DFT results

Ag at the Σ5 (001) twist GB in bcc Mo (one solute atom per 0.99 nm²) was studied in r²SCAN (remark: only its sign was checked against measurements), where its change in Griffith work of interfacial separation per solute atom (Rice-Wang, negative if embrittling), solute kept at the site where cleavage finds it equals -1.55 eV and its change in work of separation per unit area (solute left in its as-cleaved position) equals -0.25 J/m2.